DFT results

tetragonal CoCuPt in P4/nmm, #129 / LDA / formation energy from the elements 0.0 eV per atom
tetragonal AuCa₃Sn₂ in P4/mmm, #123 / optB86b-vdW (remark: doubtful: it includes the strain energy of another functional's geometry) / formation energy from the elements -0.7 eV per atom
trigonal Hf₃S₃SeTe₂ in P31m, #157 / rev-vdW-DF2 / formation energy from the elements -1.4 eV per atom
tetragonal Ga₅LaNi in P4/mmm, #123 / GAM / formation energy from the elements -0.5 eV per atom
monoclinic AsCa₂Mg₂Sb₃Sr₂ in Cm, #8 / r²SCAN / formation energy from the elements -1.2 eV per atom
rhombohedral F₆FeRb in R3̄m, #166 / GGA-PBEsol / formation energy from the elements -2.2 eV per atom
cubic CoCr₂ in Fd3̄m, #227 / optPBE-vdW / formation energy from the elements 0.3 eV per atom
Ca2AuAl7 in P4mm / PET-OMAD-S (machine-learned potential) / formation energy from the elements -0.3 eV per atom
rhombohedral Ba₃MgO₄ in R3̄c, #167 / LDA (remark: doubtful: it includes the strain energy of another functional's geometry) / formation energy from the elements -2.7 eV per atom
HfPd5Al in P4/mmm / SevenNet-0 (machine-learned potential) / formation energy from the elements -0.8 eV per atom
orthorhombic O₅Sn₂Zn in Cmcm, #63 / r²SCAN / formation energy from the elements -1.7 eV per atom
Zn3HgSn8 in Pm-3m / r²SCAN / formation energy from the elements 0.2 eV per atom
monoclinic In₄La₃O₁₂Y in Pm, #6 / GGA-PBEsol / formation energy from the elements -2.6 eV per atom
cubic VW in Fd3̄m, #227 / PET-OMAD-S (machine-learned potential) / formation energy from the elements -0.1 eV per atom
hexagonal Ag₃AlGaSr in P6₃/mmc, #194 / SCAN+rVV10 / formation energy from the elements -0.3 eV per atom
trigonal S₇Sc₄Sn in P3̄m1, #164 / LDA / formation energy from the elements -1.8 eV per atom